DFT results

Calculations on W₃MoSe₄S₄ [#156] with HSE06 + spin-orbit coupling yield an intrinsic σ/τ at 600 K of 0.00052 ×10¹⁸ per Ω m s and an intrinsic σ/τ at 900 K of 0.018 ×10¹⁸ per Ω m s.
Calculations on CaRh₂O₄ [#62] with r2SCAN + spin-orbit coupling (remark: The undoped crystal's own electrons and holes change the coefficient by 10 μV/K or more up to 10¹⁹ per cm³ at 900 K, and the second set's often at heavier doping and lower temperature too. Those values, of which some even have their sign reversed, hang on the gap, and on giving electrons and holes the same relaxation time. r2SCAN usually makes a gap too narrow. HSE06 gives these bands a gap of 2.76 eV; The holes are so heavy that they may hop rather than move in bands, which the calculation assumes) yield an intrinsic σ/τ at 900 K of 0.0060 ×10¹⁸ per Ω m s.
Calculations on Sb₂OSe₂ [#12] with HSE06 + spin-orbit coupling yield a σ/τ (undoped, best-conducting axis, 900 K) of 0.016 ×10¹⁸ per Ω m s, an undoped conductivity-to-relaxation-time ratio in the second most conductive principal direction at 900 K of 0.0018 ×10¹⁸ per Ω m s and an undoped σ/τ along the least conducting axis at 900 K of 0.0014 ×10¹⁸ per Ω m s.
Calculations on Sr2CaAs2 [Ibam] with HSE06 + spin-orbit coupling yield an undoped conductivity σ along lattice vector a divided by scattering time τ at 900 K of 0.00019 ×10¹⁸ per Ω m s, an undoped electrical conductivity over relaxation time along the b axis at 900 K of 0.00020 ×10¹⁸ per Ω m s and an intrinsic c-axis conductivity per unit relaxation time (σc/τ) at T = 900 K of 0.00024 ×10¹⁸ per Ω m s.
With r2SCAN + spin-orbit coupling, we obtain for Ba5As2O2 [Ima2] an undoped conductivity σ along lattice vector a divided by scattering time τ at 900 K of 0.0017 ×10¹⁸ per Ω m s, an undoped electrical conductivity over relaxation time along the b axis at 900 K of 0.0011 ×10¹⁸ per Ω m s and an intrinsic c-axis conductivity per unit relaxation time (σc/τ) at T = 900 K of 0.0014 ×10¹⁸ per Ω m s.
With r2SCAN + spin-orbit coupling, we obtain for Lu₂MgGe₂ [#127] (remark: The undoped crystal's own electrons and holes change the coefficient by 10 μV/K or more up to 10²¹ per cm³ at 300 K, up to 10²¹ at 600 K and up to 10²¹ at 900 K, and the second set's often at heavier doping and lower temperature too. Those values hang on the overlap, and on giving electrons and holes the same relaxation time. r2SCAN can close a real gap. HSE06 gives these bands no gap) an intrinsic σ/τ at 300 K of 170 ×10¹⁸ per Ω m s, an intrinsic σ/τ at 600 K of 170 ×10¹⁸ per Ω m s and an intrinsic σ/τ at 900 K of 170 ×10¹⁸ per Ω m s.
Calculations on cadmium(II) selenide [#186] with r2SCAN + spin-orbit coupling (remark: The undoped crystal's own electrons and holes change the coefficient by 10 μV/K or more up to 10¹⁸ per cm³ at 900 K, and the second set's often at heavier doping and lower temperature too. Those values hang on the gap, and on giving electrons and holes the same relaxation time. r2SCAN usually makes a gap too narrow. HSE06 gives these bands a gap of 1.43 eV) yield an intrinsic σ/τ at 600 K of 0.00026 ×10¹⁸ per Ω m s and an intrinsic σ/τ at 900 K of 0.012 ×10¹⁸ per Ω m s.
With r2SCAN + spin-orbit coupling, we obtain for As2SeS2 [R-3m] (remark: The undoped crystal's own electrons and holes change the coefficient by 10 μV/K or more up to 10¹⁹ per cm³ at 900 K, and the second set's often at heavier doping and lower temperature too. Those values hang on the gap, and on giving electrons and holes the same relaxation time. r2SCAN usually makes a gap too narrow. HSE06 gives these bands a gap of 1.16 eV) an intrinsic σ/τ at 600 K of 0.0042 ×10¹⁸ per Ω m s and an intrinsic σ/τ at 900 K of 0.12 ×10¹⁸ per Ω m s.
With HSE06 + spin-orbit coupling, we obtain for BaSrTe4 [P4/nbm] an intrinsic σ/τ at 600 K of 0.0010 ×10¹⁸ per Ω m s and an intrinsic σ/τ at 900 K of 0.039 ×10¹⁸ per Ω m s.
With HSE06 + spin-orbit coupling, we obtain for half-Heusler zirconium nickel stannide an intrinsic σ/τ at 300 K of 7.3e-05 ×10¹⁸ per Ω m s, an intrinsic σ/τ at 600 K of 0.055 ×10¹⁸ per Ω m s and an intrinsic σ/τ at 900 K of 0.63 ×10¹⁸ per Ω m s.
With r2SCAN + spin-orbit coupling, we obtain for AgInHfS4 [Imma] (remark: The undoped crystal's own electrons and holes change the coefficient by 10 μV/K or more up to 10¹⁸ per cm³ at 900 K, and the second set's often at heavier doping and lower temperature too. Those values hang on the gap, and on giving electrons and holes the same relaxation time. r2SCAN usually makes a gap too narrow. HSE06 gives these bands a gap of 1.55 eV) an undoped conductivity σ along lattice vector a divided by scattering time τ at 600 K of 0.00033 ×10¹⁸ per Ω m s, an undoped conductivity σ along lattice vector a divided by scattering time τ at 900 K of 0.016 ×10¹⁸ per Ω m s, an undoped electrical conductivity over relaxation time along the b axis at 600 K of 0.00034 ×10¹⁸ per Ω m s, an undoped electrical conductivity over relaxation time along the b axis at 900 K of 0.016 ×10¹⁸ per Ω m s, an intrinsic c-axis conductivity per unit relaxation time (σc/τ) at T = 600 K of 0.00030 ×10¹⁸ per Ω m s and an intrinsic c-axis conductivity per unit relaxation time (σc/τ) at T = 900 K of 0.015 ×10¹⁸ per Ω m s.
Calculations on Tm2NiAs2 [P63/mmc] with r2SCAN + spin-orbit coupling (remark: The undoped crystal's own electrons and holes change the coefficient by 10 μV/K or more up to 10²¹ per cm³ at 300 K, up to 10²¹ at 600 K and up to 10²¹ at 900 K, and the second set's often at heavier doping and lower temperature too. Those values, of which some even have their sign reversed, hang on the overlap, and on giving electrons and holes the same relaxation time. r2SCAN can close a real gap. In the DFT code and without spin-orbit coupling, HSE06 gives these bands no gap) yield an undoped conductivity σ along lattice vector a divided by scattering time τ at 300 K of 100 ×10¹⁸ per Ω m s, an undoped conductivity σ along lattice vector a divided by scattering time τ at 600 K of 110 ×10¹⁸ per Ω m s, an undoped conductivity σ along lattice vector a divided by scattering time τ at 900 K of 120 ×10¹⁸ per Ω m s, an intrinsic c-axis conductivity per unit relaxation time (σc/τ) at T = 300 K of 60 ×10¹⁸ per Ω m s, an intrinsic c-axis conductivity per unit relaxation time (σc/τ) at T = 600 K of 58 ×10¹⁸ per Ω m s and an intrinsic c-axis conductivity per unit relaxation time (σc/τ) at T = 900 K of 56 ×10¹⁸ per Ω m s.